r2SCAN+rVV10 predicts that the (103) facet of orthorhombic Sc3Bi2Se (Fddd, no. 70) has a work function Φ of 3.7 eV. r²SCAN gives the (100) facet of tetragonal CaPt2Zn4 (P4_2/mnm, no. 136) a work function Φ of 3.3 eV. r²SCAN predicts that the (310) facet of tetragonal TbCu4Al8 (I4/mmm, no. 139) has a work function Φ of 4.2 eV. r2SCAN+rVV10 gives the (110) surface of BaBiO3 (Pm-3m) a work function Φ of 4.6 eV. r²SCAN predicts that the (11-26) facet of rhombohedral Ca2Pd3Ge (R-3m, no. 166) has a work function Φ of 3.2 eV. r²SCAN predicts that the (10-10) facet of hexagonal Nb7Ru6B8 (P6/m, no. 175) has a work function Φ of 4.2 eV. r2SCAN+rVV10 gives the (001) surface of V6O11 (P-1) a work function Φ of 4.8 eV. r²SCAN gives the (211) facet of orthorhombic diniobium carbide (Pnma, no. 62) a work function Φ of 4.3 eV. r²SCAN gives the (110) facet of tetragonal RbPt4Ge4 (I4/m, no. 87) a work function Φ of 2.6 eV. r²SCAN gives the (001) facet of tetragonal Zr4PtGa (P4/mcc, no. 124) a work function Φ of 4.2 eV. r²SCAN predicts that the (11-22) facet of trigonal VFe3Al2 (P-3m1, no. 164) has a work function Φ of 4.2 eV. r2SCAN+rVV10 predicts that the (20-23) facet of double hexagonal close-packed lanthanum has a work function Φ of 3.0 eV. Experiment gives La (α, hexagonal, P63/mmc) a work function of 3.5 eV.